Calculated properties

Task: estimate the r2SCAN on HSE06 geometries result for iron on the hafnium site (Fe_Hf) in monoclinic HfZrO4 (No. 7) (polar orthorhombic phase, Hf and Zr in alternate (001) planes, charge +2, spin 2, about C1 symmetry, nucleus: O with 1 Fe at 1.85 Å, 2 Zr at 2.19 to 2.65 Å and 1 Hf at 2.35 Å, 1.85 Å from the atom with the most spin) (remark: a lower, rearranged state exists; the ground state is unsure; in a test radical the isotropic part was over 25% off the all-electron value).
Answer: isotropic part of the ¹⁷O hyperfine tensor -4.19 MHz and ¹⁷O anisotropic hfi parameter (A∥ − a)/2 4.25 MHz

Q: What does PBEsol on HSE06 geometries give for the nitrogen–nitrogen complex (N_O–N_O) in bixbyite In2O3 (No. 206) (charge +1, spin 1/2, about C2 symmetry, nucleus: O with 4 In at 2.16 to 2.22 Å, 3.44 Å from the atom with the most spin, mean of 2 alike)?
A: The isotropic part of the ¹⁷O hyperfine tensor is 1.21 MHz, the ¹⁷O anisotropic hfi parameter (A∥ − a)/2 is 0.44 MHz, the ¹⁷O quadrupole coupling constant is 1.36 MHz and the spin density integrated over the atom's Voronoi cell is 0.000 electrons.

Task: estimate the DFT-HSE06 result for a magnesium vacancy defect (Vac_Mg) in periclase (MgO) (charge +1, spin 3/2, about C2v symmetry, nucleus: O with 5 Mg at 2.12 to 2.23 Å, 2.97 Å from the atom with the most spin) (remark: HSE06, which gave the structure, may spread the hole too far).
Answer: isotropic part of the ¹⁷O hyperfine tensor -15.1 MHz, ¹⁷O anisotropic hfi parameter (A∥ − a)/2 -35.7 MHz, ¹⁷O quadrupole coupling constant -13.4 MHz, η 0.05, spin density integrated over the atom's Voronoi cell 0.728 electrons and s-orbital spin population in the atom's PAW sphere 0.011 electrons

Q: What does PBEsol on HSE06 geometries give for La on Al's site in α-Al2O3 (R-3c) (charge +1, spin 1/2, about C1 symmetry, nucleus: O with 4 Al at 1.86 to 1.98 Å, 2.59 Å from the atom with the most spin)?
A: The isotropic part of the ¹⁷O hyperfine tensor is -1.92 MHz, the ¹⁷O anisotropic hfi parameter (A∥ − a)/2 is -5.85 MHz, the ¹⁷O quadrupole coupling constant is 1.95 MHz and the spin density integrated over the atom's Voronoi cell is 0.035 electrons.

Task: estimate the r2SCAN on HSE06 geometries result for nitrogen on the oxygen site (N_O) in baddeleyite (ZrO2) (charge 0, spin 1/2, on the O site with 3 Zr at a mean 2.09 Å, about C1 symmetry, nucleus: O with 3 Zr at 2.05 to 2.15 Å, 2.83 Å from the atom with the most spin) (remark: this charge is never the stable one; in a test radical the isotropic part was over 25% off the all-electron value).
Answer: isotropic part of the ¹⁷O hyperfine tensor -7.31 MHz and ¹⁷O anisotropic hfi parameter (A∥ − a)/2 -4.97 MHz

Q: What does DD-PBE0 on HSE06 geometries give for an oxygen vacancy defect (Vac_O) in hafnon (HfSiO4) (charge -3, spin 1/2, about Cs symmetry, nucleus: O with 1 Si at 1.78 Å and 2 Hf at 2.05 to 2.17 Å, 3.79 Å from the atom with the most spin, mean of 2 alike) (remark: the state is in doubt)?
A: The isotropic part of the ¹⁷O hyperfine tensor is -21.8 MHz, the ¹⁷O anisotropic hfi parameter (A∥ − a)/2 is -1.62 MHz, the ¹⁷O quadrupole coupling constant is 2.52 MHz and the spin density integrated over the atom's Voronoi cell is 0.016 electrons.

Q: What does r2SCAN on HSE06 geometries give for Ni on Ga's site in beta-Ga2O3 (C2/m) (charge -1, spin 1, on the Ga site with 6 O at a mean 2.00 Å, about Cs symmetry, nucleus: O with 2 Ga at 1.80 Å and 1 Ni at 2.01 Å, 2.01 Å from the atom with the most spin) (remark: in a test radical the isotropic part was over 25% off the all-electron value)?
A: The isotropic part of the ¹⁷O hyperfine tensor is -31.4 MHz and the ¹⁷O anisotropic hfi parameter (A∥ − a)/2 is -3.62 MHz.

Q: What does DD-PBE0 on HSE06 geometries give for gold on the silicon site (Au_Si) in alpha-quartz SiO2 (charge -2, spin 1/2, about C1 symmetry, nucleus: O with 1 Si at 1.57 Å and 1 Au at 1.97 Å, 1.97 Å from the atom with the most spin, the lower in isotropic coupling's size of 2 such)?
A: The isotropic part of the ¹⁷O hyperfine tensor is -15.7 MHz, the ¹⁷O anisotropic hfi parameter (A∥ − a)/2 is -9.19 MHz, the ¹⁷O quadrupole coupling constant is -4.73 MHz and the spin density integrated over the atom's Voronoi cell is 0.055 electrons.

Task: estimate the DFT-HSE06 result for the aluminum–nitrogen complex (Al_Ga–N_O) in monoclinic InGaZnO4 (No. 10) (Ga and Zn ordered in rows, charge +2, spin 1/2, on the O site with 2 Ga and 2 Zn at a mean 1.99 Å, about Cs symmetry, nucleus: O with 2 Ga at 1.86 to 1.93 Å and 1 Zn at 2.06 Å, 3.09 Å from the atom with the most spin, mean of 2 alike).
Answer: isotropic part of the ¹⁷O hyperfine tensor -4.08 MHz, ¹⁷O anisotropic hfi parameter (A∥ − a)/2 -1.94 MHz, ¹⁷O quadrupole coupling constant 4.02 MHz, η 0.81, spin density integrated over the atom's Voronoi cell 0.010 electrons and s-orbital spin population in the atom's PAW sphere 0.001 electrons

Q: What does DFT-HSE06 give for a hafnium vacancy defect (Vac_Hf) in orthorhombic HfO2 (No. 29) (charge -1, spin 1/2, about C1 symmetry, nucleus: O with 1 O at 1.32 Å and 1 Hf at 2.40 Å, part of the defect and with the most spin) (remark: the state is in doubt; the electron may be partly the host's own)?
A: The isotropic part of the ¹⁷O hyperfine tensor is -55.0 MHz, the ¹⁷O anisotropic hfi parameter (A∥ − a)/2 is -106 MHz, the ¹⁷O quadrupole coupling constant is 17.0 MHz, the η is 0.65, the spin density integrated over the atom's Voronoi cell is 0.617 electrons and the s-orbital spin population in the atom's PAW sphere is 0.011 electrons.

Task: estimate the DFT-HSE06 result for the magnesium–vacancy complex (Mg_Zn–Vac_Zn) in zincite (ZnO) (charge -1, spin 1/2, about Cs symmetry, nucleus: O with 4 Zn at 1.96 to 1.99 Å, 3.01 Å from the atom with the most spin, mean of 2 alike).
Answer: isotropic part of the ¹⁷O hyperfine tensor -4.23 MHz, ¹⁷O anisotropic hfi parameter (A∥ − a)/2 -5.69 MHz, ¹⁷O quadrupole coupling constant -0.53 MHz, η 0.31, spin density integrated over the atom's Voronoi cell 0.030 electrons and s-orbital spin population in the atom's PAW sphere 0.001 electrons

Task: estimate the PBEsol on HSE06 geometries result for nitrogen on the oxygen site (N_O) in anatase TiO2 (No. 141) (charge 0, spin 1/2, about C2v symmetry, nucleus: O with 3 Ti at 1.92 to 1.99 Å, 3.12 Å from the atom with the most spin, mean of 2 alike) (remark: this charge is never the stable one).
Answer: isotropic part of the ¹⁷O hyperfine tensor -0.55 MHz, ¹⁷O anisotropic hfi parameter (A∥ − a)/2 -1.96 MHz and spin density integrated over the atom's Voronoi cell 0.013 electrons